Calculated properties

We ran RPBE//r2SCAN+rVV10 on the reaction O-H* + BCl3 + pyridine → O-BCl2* + pyridine·HCl (first ligand exchange) on α-cristobalite SiO₂(101) with a single-silanol density of 4.9 nm⁻² (1.63 nm² cell) (remark: r2SCAN+rVV10 missed its lab check on barriers; a higher saddle may lie on the way; the saddle covers only a later part of the step; the saddle covers only part of the step) and found that its reverse energy barrier from the product state before desorption is 0.08 eV.